First-principles data

V3FeCo4 (space group I4/mmm) by GGA-PBEsol (remark: doubtful) → near-E$_F$ spin polarization -3.84 %
Hf2VS5Te (space group P3m1) by rVV10 → net spin moment 0.13 μ_B/atom
triclinic Bi1 Cu2 F8 Sr1 (space group P$\bar{1}$) by SevenNet-l3i5 (machine-learned potential) → ΔE$_f$ -2.37 eV per atom
monoclinic Cd2 Cs2 Cu2 S1 Se3 (space group Cm) by HSE → a 14.66 Å, lattice parameter b 6.766 Å, unit-cell edge length c 6.098 Å, crystal density 4.870 g/cm³, mean NN distance 2.588 Å, interaxial angle β in the conventional cell 90.15 °
Ag2Al2SeS3 (space group C2) by GGA-PBEsol → directional harmonic mean hole mass ⟨1/m$_h$*⟩⁻¹ 0.555 m_0, VRH shear modulus G 19.73 GPa, E$_{Hill}$ 54.13 GPa, ν (Hill average) 0.372, polycrystalline longitudinal sound velocity 4.742 km s⁻¹
hexagonal In1 Sr1 (space group P6$_3$/mmc) by HSE → ΔE$_f$ -0.33 eV per atom
rhombohedral Sb2 Se2 Te1 (space group R$\bar{3}$m), -1% uniaxial strain along [11-20] by r2SCAN+D3(BJ) → strain-induced change in total energy 0.578 meV atom⁻¹, uniaxial stress (+ tensile, − compressive) -0.649 GPa
tetragonal Ag1 Al3 Co1 Ni1 (space group P4mm) by LDA (remark: doubtful: it includes the strain energy of another functional's geometry) → ΔE relative to the I4/mmm ordered structure (100% unlike pairs) -9.265 meV atom⁻¹
cubic Pu1 Sn1 (space group Fm$\bar{3}$m) by HSE (remark: not the ground state) → computed band gap 0.00 eV
Mn4Rh4CuIr3Si4 (space group P-43m) by r²SCAN → cell volume per atom 13.2 A^3/atom
monoclinic C$_{16}$H$_6$Cl$_2$N$_4$ (space group P2$_1$/c), at 4 GPa by rVV10 → conduction-band effective mass 1.60 m_0
rhombohedral Al1 In2 N5 Sc2 (space group R3m) by r²SCAN → conduction-band effective mass 0.46 m_0
tetragonal Ag6 Al1 Ni1 (space group P4/mmm) by MACE-MPA-0 (machine-learned potential) → elastic tensor component C$_{44}$ 45.57 GPa, ν (Hill average) 0.360
triclinic Cu2 H1 P1 S4 (space group P1) by LDA → computed minimum direct band gap 1.477 eV
tetragonal Al1 Cr1 La2 O6 (space group P4/mmm) by GGA-PBEsol (remark: not the ground state) → directional harmonic mean hole mass ⟨1/m$_h$*⟩⁻¹ 1.740 m_0, VRH shear modulus G 125.4 GPa, E$_{Hill}$ 313.1 GPa, elastic tensor component C$_{11}$ 373.0 GPa, elastic tensor component C$_{12}$ 136.6 GPa, elastic tensor component C$_{13}$ 111.7 GPa
monoclinic Al1 In1 S2 Te2 Zn1 (space group C2) by WC → directional harmonic mean hole mass ⟨1/m$_h$*⟩⁻¹ 0.290 m_0
rhombohedral Cd1 Pb4 S3 Se2 (space group R3m) by SCAN+rVV10 → computed minimum direct band gap 0.740 eV
Pb3Ge2Sn (space group I-4m2) by r²SCAN → a 4.525 Å, unit-cell edge length c 19.91 Å, crystal density 7.215 g/cm³, mean NN distance 2.767 Å, min. Ge–1NN distance 2.708 Å, longest Ge bond length in the first coordination shell 2.760 Å
tetragonal Bi2 Fe1 O6 Ru1 (space group P4/mmm), at 5 GPa by r²SCAN → relative volume change -2.438 %
rhombohedral Cd1 Hf1 Mg3 O6 (space group R3m) by GGA-PBEsol → ΔE$_f$ -2.32 eV per atom
tetragonal Cd1 Ni1 O1 S1 (space group P4/nmm) by r²SCAN → cell volume per atom 15.4 A^3/atom
monoclinic Ag6 In2 Ni3 (space group C2/m) by r2SCAN+rVV10 → cell volume per atom 15.6 A^3/atom
trigonal Bi2 Te3 (space group P$\bar{3}$m1) by mBEEF → directional harmonic mean hole mass ⟨1/m$_h$*⟩⁻¹ 0.454 m_0 [expt.: Bi2 Te3 (R-3m): hole mass 0.21 m_e (300 K)]
monoclinic Ba1 La1 Ni1 O6 Sb1 (space group Cm), at 4 GPa by HSE → maximum spin magnetic moment on a single atom 1.734 μ_B
monoclinic Cu2 Hg1 S1 Sn1 Te3 (space group Cm) by GGA-PBEsol → electronic DOS in a window of about ±0.2 eV centered on the Fermi energy 0.086 states/eV per atom
tetragonal B2 Zr3 (space group P4/mbm) by MACE-MPA-0 (machine-learned potential) → cell volume per atom 15.2 A^3/atom
C18H14O2Se2 (space group P-1), at 1 GPa by PBEsol+D3 → computed band gap 0.54 eV
MoCoCu2 (space group P4/mmm) by GGA-PBEsol → cell volume per atom 12.2 A^3/atom
orthorhombic Al1 B4 N5 (space group Imm2) by RPA@r2SCAN → ΔE$_f$ -1.15 eV per atom
tetragonal Co1 Fe6 Ni3 (space group P4mm) by MEAM (force field) → bulk modulus B 183 GPa
TiNi6Al (space group Pmm2) by vdW-DF-C09 → ΔE$_f$ -0.44 eV per atom
RbAgC2 (space group P42/mmc) by r²SCAN → lowest optical-branch frequency at the BZ center (negative for an imaginary mode) 28.73 1/cm